Computed values

1. C4H20Cl6Ir2O6 (space group P-1), +1.5% uniaxial strain along [100]: rVV10 strain energy per atom 0.162 meV/atom, uniaxial normal stress (compression negative) 0.321 GPa